DFT results

r²SCAN+rVV10 gives ordered MoSe0.5S1.5 in P2_1/m, No. 11 a V/N of 18.8 Å3/atom. r2SCAN predicts that Sc2GeAs in Cmcm, No. 63 has a ρ_calc of 4.95 g cm⁻³, a ΔE vs. competing phases of 12 meV per atom, an atomization energy per atom of 4.93 eV per atom and a density of states at the Fermi energy of 0.32 per eV per atom. r2SCAN gives Ni2Sc3 in I4/mmm, No. 139 an electron-phonon resistivity at 300 K of 24.7 μΩ cm. HSE06 predicts that V2Zn4O9 in P2_1, No. 4 has a calculated band gap Eg of 3.99 eV. r2SCAN gives VTi2Ge2 in P4/mbm, No. 127 an E_form of -0.61 eV per atom. an independent-particle absorption spectrum (r²SCAN, shifted to HSE06's gap) predicts that ν-DyBO3 (gap: HSE06, wavelength: 589, thickness: 500) (remark: 4f levels left out) has a calculated absorption onset relative to the band gap of 0.22 eV, a refractive index at 589 nm of 1.82 and a birefringence (λ = 589 nm) of 0.101. r2SCAN gives ReMgSr2O6 in C2/m, No. 12 an E_form of -2.73 eV per atom. r2SCAN predicts that Mg2CdZn2Te5 in C2 has an electronic part of the relative permittivity at the r²SCAN level of 6.44.